Computed values

formula, method, remark, energy difference between substitutional Ge and the most stable state of Ge there [eV], "relative energy of the substitutional Ge–vacancy pair on Cu sites, referenced to the most stable Ge state there [eV]"
diffusion of Ge along the Σ11 (113)[11̄0] symmetric tilt GB in fcc Cu, DFT (r2SCAN), this method missed its lab check, 0.00, 0.80